At the rev-vdW-DF2 level, solid Hf2(C6H18N4Si)2(NMe2)4 (C6H18N4Si has SMILES CN(C)[Si]([N-2])(N(C)C)N(C)C) (molecular crystal, space group P21/c, 2 formula units per primitive cell) shows an average hafnium–nitrogen bond length of 2.160 Å, a mean bridged Hf-Hf distance of 3.191 Å, a shortest intermolecular C···H distance of 2.74 Å, a minimum intermolecular H–H distance of 2.22 Å and a shortest intermolecular N···H distance of 2.79 Å.